Calculated properties

formula; case; theory; remark; result
InGaZnO4 in a low-density amorphous state at 4.75 g/cm³; In atom (bonded to 5 O at 2.07 to 2.22 Å), pristine, quenched model 4; HSE06 on r2SCAN geometries; "such values missed their lab check, which had only other elements; a learned potential made the glass"; nuclear quadrupole interaction constant C_Q(¹¹⁵In) 220 MHz
bare Co(0001); "reaction Hf(NMe2)4 → C8H23HfN4* + H* (by C-H scission; Hf(NMe2)4 = tetrakis(dimethylamido)hafnium) at a full inhibitor layer of ethanol (bound by EtOH → C2H5O* + ½ H2; 5.4 per nm²), less one molecule per cell,, 1.47 nm² cell"; r2SCAN+rVV10; "not checked against measurements; the reference layer relaxed to a lower form"; "energy of the transition state with respect to the separated reactants 0.61 eV; transition-state energy relative to the adsorbed state 1.26 eV; reaction energy from the separated reactants to the adsorbed products -0.18 eV"
ReOCl + O channel of gas-phase ReO2Cl dissociation; -; PBE0-D3(BJ)//ωB97X-D3(BJ); not checked against measurements; ΔE_diss(0 K) 6.62 eV
3-atom In cluster on Ru(0001), with a full layer of H in fcc hollows; no reaction with the surface; PBEsol; the same calculation in r2SCAN+rVV10 missed its lab check; energy of the heaped or upright form less the flat-lying form 0.72 eV
LaF3(0001); ligand transfer F* + AlCl(CH3)2 → CH3* + AlFCl(CH3), which hands CH3 to a top La atom (originally bonded to 9 F), 1.33 nm² cell; RPBE//r2SCAN+rVV10; "r2SCAN+rVV10 missed its lab check on barriers; a higher saddle may lie on the way; a lower path may exist"; "intrinsic barrier from the adsorbed state 2.29 eV; ETS − E_separated reactants 1.63 eV; reverse barrier from an intermediate 0.41 eV; maximum energy climb along the path through desorption, from any state to a later one 2.29 eV"
amorphous ternary oxide containing indium and zinc in a mole ratio of 1 to 2; "O atom (bonded to 3 Zn; 3.53 Å from the defect) at an O vacancy (charge 0; the missing O was bonded to 3 In and 1 Zn; nearest metals In at 1.2 Å, Zn at 2.1 Å, In at 2.3 Å, In at 3.1 Å and In at 3.2 Å)"; r²SCAN; "not checked against measurements; a learned potential made the glass; the structure isn't a minimum in HSE06; with the core hole its sign may differ"; "initial-state chemical shift of the O 1s binding energy from its mean in the defect-free film -0.54 eV; defect-induced initial-state shift in the O 1s binding energy of the same atom 0.05 eV"
N atom elimination from N2O upon gas-phase electron capture to leave the NO⁻ anion; parent molecule: nitrous oxide; r2SCAN-D4//ωB97X-D3(BJ); not checked against measurements; reaction threshold energy from thermochemistry at 0 K 4.84 eV
non-polar orthorhombic (Pbcn) Hf0.5Zr0.5O2 with Ga on 12.5% of the cation sites and Ta on 12.5% of the cation sites; stress-free, one quasi-random Hf12Zr12Ga4Ta4O64 cell; HSE06 on r2SCAN+rVV10 geometries; not checked against measurements; calculated band gap (counting any defect levels) 5.3 eV
SiO2 in the amorphous state; reaction Si-O + HCl → Si-Cl + H-O of one molecule with one Si-O bond, for one representative 1.62 Å Si–O bond, attacked Si coordinated by 4 O, leaving O by 2 Si, Si–O–Si angle 140°; rev-vdW-DF2 on r2SCAN+rVV10 geometries; "not checked against measurements; a learned potential made the glass"; energy of the molecular precursor state relative to the gas-phase molecule plus the empty glass -0.44 eV
gas-phase reaction NiCp2 + NH3 → NiCp(NH2) + CpH; -; transition-state theory on ωB97M(2)//PBE0-D3(BJ); "not checked against measurements; the barrier from the reactants' complex may be much higher"; "log10 of the pseudo-first-order rate constant in s⁻¹ at 100 Pa of co-reactant and 200 °C -15.3; log10 of the pseudo-first-order rate constant in s⁻¹ at 100 Pa of co-reactant and 300 °C -12.0; log10 of the pseudo-first-order rate constant in s⁻¹ at 100 Pa of co-reactant and 400 °C -9.7"
Si(110), with one H on each top Si atom; etch step (*Si)(*SiH)2SiH + HCl(g) → (*Si)(*SiH)2SiCl + H2(g) (HCl replacing H), 1.25 nm² cell; transition-state theory on HSE06-D3(BJ)//r2SCAN+rVV10 with a ωB97M-V cluster correction; r2SCAN+rVV10 missed its lab check on barriers; "log10 of the reaction rate per free site in s⁻¹ from the gas phase at 1 Torr and 25 °C -20.7; log10 of the reaction rate per free site in s⁻¹ from the gas phase at 1 Torr and 250 °C -10.3; log10 of the reaction rate per free site in s⁻¹ from the gas phase at 1 Torr and 600 °C -4.7; log10 of the elementary-step rate constant in s⁻¹ from the adsorbed state at T = 25 °C -13.7"
bare (100)-oriented TiN relative to amorphous Si3N4 with surface group densities of 4.3 nm⁻² for NH2 and 4.3 nm⁻² for NH; "initial uptake of tricarbonyl(2,3-dimethylbutadiene)ruthenium after the inhibitor 3-hexyne (100 Pa; a layer with a one-molecule gap in each cell wherever it stays), 10 Pa precursor partial pressure"; transition-state theory on rev-vdW-DF2//r2SCAN+rVV10 (no better than guessing on published processes); "this method missed its lab check on sticking probabilities; first steps on ideal surfaces, not a film's selectivity; one patch of a glass that a learned potential made; the limits are for a further step that takes 1 s or no time; the slab has a lower form; this approach missed its lab check on selectivity"; "lower limit of log10(uptake rate on TiN(100) / uptake rate on Si3N4) at 150 °C 15.7; lower limit of log10(uptake rate on TiN(100) / uptake rate on Si3N4) at 250 °C 12.1; upper bound of the log10 uptake-rate ratio of TiN(100) to Si3N4 at 150 °C 17.1; upper bound of the log10 uptake-rate ratio of TiN(100) to Si3N4 at 250 °C 13.4"
perovskite KTaO3; (001) film at -2% biaxial strain, space group P4mm, pseudocubic axes a ≤ b; r2SCAN+rVV10; "this method missed its lab check; the cell is polar, so this may be a frozen ferroelectric's response; r2SCAN+rVV10 missed a lab check of how strain shifts anatase's soft mode; the soft mode is very sensitive to the pseudopotentials"; "soft-mode wavenumber along a 170 1/cm; soft phonon frequency for polarization along b 170 1/cm; soft phonon frequency for polarization along c 188 1/cm; fractional soft-mode contribution to ε_ion along a 0.54; fractional soft-mode contribution to ε_ion along b 0.54; relative weight of the soft mode in the phonon part of the permittivity (E ∥ c) 0.13"
amorphous Si40O40N18C10H14 cell representing SiOCN with 11 at.% H; one CO molecule, at one cell's bottleneck, in a ring of 9 Si, 2 C, 4 N and 3 O atoms, centred 1.94 Å from the nearest atom of the undisturbed glass, closest contact C to H 2.32 Å; PBE0-D3(BJ) on r2SCAN+rVV10 geometries; "not checked against measurements; the glass is a bond-switching model; for the intact gas, which may also react with the glass"; "permeation activation energy EP (maximum along the most favorable pathway through the glass, measured from the free gas) 0.94 eV; diffusion barrier (highest point on the lowest-barrier path through the glass, relative to the lowest-energy site) 1.34 eV"
bare Cu(111); "Si atom (in SiH3; bonded to 3 H, and to 3 Cu of the surface; one of 2 alike) of reacted Si2H6 (split into 2 × SiH3 (on Cu)), coverage 1.14 per nm²"; r2SCAN on r2SCAN+rVV10 geometries; other products may be lower; "net Bader charge of the silicon atom in the ground state 1.79 e; Si Bader charge (core-hole state, incl. hole charge) 0.85 e; Bader electrons gained by the adsorbate upon core-hole creation (overestimates the charge transfer) 0.98"
the reaction SiN(CH3)2* → N(CH3)2* + Si* on Si-terminated hexagonal MoSi2(10-11); -; rev-vdW-DF2; this method missed its lab check; barrier height from the adsorbed reactant to the transition state 0.81 eV